First-principles data

Q: What does RPBE at r²SCAN's lattice give for H_i in antiferrodistortive SrTiO3 (charge +1, C1 but nearly C2v symmetry, local vibrational mode: the 2nd highest of 2, a bend or wag of H across its bond to O) (remark: the perfect host has unstable modes in r2SCAN)?
A: The harmonic frequency is 946 cm⁻¹.

Task: estimate the HSE06-D3(BJ)//r²SCAN+rVV10 result for the reaction Hf(NMe2)4 → Hf(NMe2)3* + NMe2* (dissociative adsorption) on bare SnO2(110) (rutile) (1.29 nm² slab cell) (remark: r2SCAN+rVV10 missed its lab check on barriers; a higher saddle may lie on the way; an electron probably moves on adsorption; charge probably enters the slab's conduction band, so it's sensitive to the k-mesh and method; its electronic state is in doubt; sensitive to the slab's thickness; the saddle covers only a later part of the step; the surface has already gained unpaired spins).
Answer: activation energy with respect to the adsorbed reactant 0.97 eV

Task: estimate the r²SCAN on HSE06 geometries result for the Sc_Al-V_Al complex in AlN (charge -2, spin 1/2, about C1 symmetry, nucleus: Sc with 5 N at 1.93 to 2.72 Å, part of the defect, 4.36 Å from the atom with the most spin) (remark: transition-metal guests' couplings missed their lab check).
Answer: isotropic component of the ⁴⁵Sc hyperfine interaction -0.42 MHz and axial anisotropic part b of the scandium-45 hyperfine tensor (A∥ = a + 2b) -0.33 MHz

Task: estimate the HSE06 hybrid DFT result for Al on Si's site next to Ti on Hf's site in HfSiO4 (I41/amd) (charge +2, spin 3/2, about C1 symmetry, nucleus: O with 1 Si at 1.63 Å, 1 Hf at 2.27 Å and 1 Ti at 2.30 Å, 4.04 Å from the atom with the most spin).
Answer: smallest-magnitude principal value of the ¹⁷O hyperfine tensor -5.20 MHz, ¹⁷O principal hyperfine coupling constant (middle by magnitude) -8.15 MHz, ¹⁷O A-tensor eigenvalue of largest magnitude -60.6 MHz and core-polarization contribution to the ¹⁷O isotropic hyperfine coupling constant 16.4 MHz

Q: What does DD-PBE0 give for interstitial H in amorphous In2O3 (in cells of 150 atoms) (mean across samples) (remark: a learned potential made the glass; not checked against measurements)?
A: The position of the (+1/-1) defect level below the bottom of the conduction band (energetically most favourable site for each charge, hydride centres only at -1) is -1.26 eV.

Task: estimate the harmonic transition-state theory on rev-vdW-DF2 result for the reaction Ti(N(CH3)2)4* → Ti(N(CH3)2)3* + N(CH3)2* on Si-terminated C54-TiSi2(111) precovered with 3.9 N(CH3)2 per nm² (simulation cell of 1.82 nm² in the surface plane) (remark: this method missed its lab check on clean surfaces' barriers; the search may have missed a lower arrangement of the layer; may be too fast, as any rise to the separated fragments isn't counted).
Answer: log10 k_fwd (s⁻¹) at 200 °C -14.7, log10 k_fwd (s⁻¹) at 300 °C -10.3, log10 k_fwd (s⁻¹) at 400 °C -7.2 and log10 of the reactive uptake coefficient at 300 °C, excluding site blocking by the layer -23.9

Q: What does LDA on r²SCAN+rVV10 geometries give for a wurtzite Al0.67Sc0.33N(0001) thin-film capacitor with its top and bottom Mo(110) electrodes shorted together (8 cation planes thick, ordered alloy with zigzag chains of the rarer cation, bcc Mo strained to fit the film, abrupt single-domain model, polarized from bottom to top, with one N moved from the film's outermost layer into the electrode at the top interface, one per 83 Å², neutral cell) (remark: not checked against measurements)?
A: The energy with that N displaced into the electrode, relative to leaving it in place is 1.49 eV.

Q: What does HSE06 ΔSCF give for a Si atom (bonded to 1 H at 1.47 Å, 2 Si at 2.34 to 2.35 Å and 1 Ge at 2.38 Å; bonded to the added H; 4.6 Å into the Si0.75Ge0.25 from the Si0.75Ge0.25/SiO2 interface at the channel's upper face) at a Si vacancy with added 4 H (charge 0; 3.0 Å into the Si0.75Ge0.25 from the Si0.75Ge0.25/SiO2 interface at the channel's upper face) in a stack of HfO2/SiO2 on strained Si0.75Ge0.25(001) lattice-matched in plane to Si (remark: atoms' shifts narrowly missed their lab check; one small model of the interface; the alloy is an ordered stand-in; the frozen core made Si's shifts 12% too large in test molecules)?
A: The change in the same atom's Si 2p binding energy on introducing the defect is -0.16 eV.

Task: estimate the r2SCAN meta-GGA result for V_P near the interface of pseudomorphic In0.5Ga0.5As on InP(001) (d = 5.2 Å from interface 1 into InP, NN: 4 In) (remark: one site in one model; the same calculation in HSE06 missed its lab check).
Answer: effective electron correlation energy, U_eff, of the defect in charge state +2 -0.35 eV, effective electron correlation energy, U_eff, of the defect in charge state +1 1.07 eV, effective electron correlation energy, U_eff, of the defect in charge state 0 -0.15 eV and effective electron correlation energy, U_eff, of the defect in charge state -1 0.81 eV

Task: estimate the r²SCAN+rVV10 result for the removal of one surface atom as GeO(g) on 6.5 O atoms nm⁻² on initially bare Si0.5Ge0.5(100) with p(2×2) buckled dimers (lateral cell area of 1.23 nm²) (remark: not checked against measurements; a rebuilt layer, which a real surface needn't reach; an upper bound; one random arrangement of the alloy).
Answer: removal energy at the easiest site found, with any ligands taken from the surface 3.93 eV

Q: What does r2SCAN meta-GGA give for the F_O-H_i complex in zircon (ZrSiO4) (charge 0, atom: O with 1 Si at 1.65 Å and 2 Zr at 2.11 to 2.17 Å, 2.2 Å from the defect)?
A: The ground-state q_Bader(O) is -1.45 e and the Δq_Bader(O) relative to the pristine bulk is 0.03 e.

Q: What does rev-vdW-DF2 give for atomic F adsorbed on Al/Rh-terminated RhAl(110) precovered with 15.8 Al per nm² (1.01 nm² cell) (remark: the surface itself rearranges)?
A: The nearest-neighbour F_ads–Al_surf distance is 1.68 angstrom.

Task: estimate the r²SCAN molecular dynamics result for a PKA on the Al sublattice of AlSb (F-43m, no. 216) (primary knock-on atom with 4 bonds to antimony, 0 K simulation cell of 144 atoms, launched roughly 3° off [111] and 3° from head-on toward a bonded neighbor, launch line passing 0.1 Å from the antimony atom 2.7 Å ahead) (remark: not checked against measurements).
Answer: displacement threshold energy Ed for creating a stable defect of any kind 12.5 eV and displacement threshold Td for generating any Frenkel pair 12.5 eV

Task: estimate the optB88-vdW//rev-vdW-DF2 result for CH3C(CH2)CH3 adsorbate on D0₂₃-type ZrAl3(110), Al termination (remark: the same calculation in rev-vdW-DF2 missed its lab check on binding energies).
Answer: harmonic ΔG_ads at 200 °C, 10 Pa 0.34 eV, harmonic ΔG_ads at 300 °C, 10 Pa 0.61 eV and harmonic ΔG_ads at 400 °C, 10 Pa 0.88 eV

Q: What does DD-PBE0 on HSE06 geometries give for Zr on Si's site next to interstitial Cu in alpha-quartz SiO2 (P3221) (charge +2, spin 1/2, about C1 symmetry, nucleus: Cu with 4 O at 1.88 to 2.28 Å, part of the defect and with the most spin) (remark: transition-metal guests' couplings missed their lab check; much of the isotropic part may be the PAW potential's error; the orbital term is left out, and may be large)?
A: The copper-63 isotropic hyperfine parameter is -51.2 MHz.

Q: What does r2SCAN meta-GGA give for antimony at the coincidence-lattice interface between Mo(110) and bcc Ta(110) (substitution at the most open Mo site, coverage one solute per 0.63 nm², 9:8 surface-cell coincidence, twist 19.5°, Ta strained 1.1%/1.1%) (remark: not checked against measurements; an idealized interface, with no sites tried inside the Ta; an atom of the conductor has entered the other material)?
A: The solute binding energy relative to a substitutional site in bulk Mo, negative if bound is -0.35 eV.

Q: What does ωB97M-V//ωB97X-D3(BJ) give for the gas-phase dissociative electron attachment e⁻ + TePhCl → TeCl + Ph⁻ (remark: not checked against measurements)?
A: The minimum energy thermochemically required for the reaction at 0 K is 1.56 eV.

Q: What does HSE06 hybrid DFT give for Au_Zn in ordered Mg0.5Zn0.5Se (P-4m2, no. 115) (atomically ordered alloy, each species in equilibrium with its pure elemental phase) (remark: not checked against measurements)?
A: The defect formation energy at mid-gap is 2.38 eV, the most stable charge state with the Fermi level at midgap is -1 e, the E_f(q = +1, EF = E_VBM) is 2.52 eV, the E_f(q = 0, EF = E_VBM) is 2.81 eV and the E_f(q = -1, EF = E_VBM) is 3.85 eV.

Q: What does r²SCAN+rVV10 give for a single cobalt adatom on rhodium (111) subjected to 3% in-plane biaxial compression (remark: not checked against measurements; the slab's magnetism may be an artefact)?
A: The ΔE_hop, easy direction is 0.114 eV.

Task: estimate the HSE06 on r²SCAN geometries result for a Zn atom (bonded to 4 O; 3.44 Å from the defect) at interstitial H (charge +1; as a hydroxyl; nearest metals In at 2.4 Å, In at 2.6 Å, Ga at 3.0 Å, In at 3.1 Å and In at 3.3 Å) in amorphous phase of In-Ga-Zn-O with 3:2:1 cation stoichiometry (remark: such values missed their lab check; a learned potential made the glass).
Answer: C_Q(⁶⁷Zn) -18.8 MHz

Task: estimate the rev-vdW-DF2 result for the reaction Mo(N(CH3)2)4* → Mo(N(CH3)2)3* + N(CH3)2* on Mo(110) precovered with 5.7 CH3 per nm² (simulation cell of 1.75 nm² in the surface plane) (remark: this method missed its lab check on clean surfaces' barriers; any barrier to entering the layer is left out).
Answer: apparent activation barrier, referenced to the gas-phase reactant -0.13 eV

Q: What does HSE06 hybrid DFT give for Si on C's site next to a vacancy of C in 4H-SiC (P63mc) (on the hexagonal site of C and the quasi-cubic site of C, net spin 0 μB at charge 0 and 1 μB at charge -1) (remark: from an extrapolated curve; such barriers missed their lab check, and real ones can be far lower)?
A: The classical barrier to hole trapping by the defect in charge state -1, from configuration-coordinate curves is 2.48 eV.

Task: estimate the r²SCAN+rVV10 result for Bi3 on θ-TaN(0001) terminated by a full NH layer in place of the next N (most favorable adsorption geometry found, cluster unreacted with the surface) (remark: this method missed its lab check; the intact adatom is only metastable; the program warned about an electronic state; the slab's magnetism may be an artefact; an idealized termination).
Answer: energy gain per atom on clustering of isolated adatoms (positive if clustering is favorable) 1.32 eV and E_(N−1) + E1 − EN (adsorbed clusters and isolated adatom) 2.03 eV

Q: What does rev-vdW-DF2 give for an ordered monolayer of the thiol C18H38S (R-SH → RS* + ½ H2, R = octadecyl) on bare (001) face of tetragonal W2N adopting the β-Mo2N structure (molecules packed at 5.46 per nm², 1 to a cell) (remark: this kind of calculation missed its lab check; such changes were mostly too negative)?
A: The work function difference (coated minus uncoated) is -0.91 eV.